methylated amorphous SiO2 (a model of SiOCH), with 2.8 Si-CH3 and 1.4 OH per nm², butylamine adsorbed, 1.45 nm² cell by HSE06-D3(BJ)//r2SCAN+rVV10 (remark: not checked against measurements; one patch of a glass that a learned potential made; the slab may have a lower form) -> molecular adsorption energy, E(surface + molecule) − E(surface) − E(molecule) -1.12 eV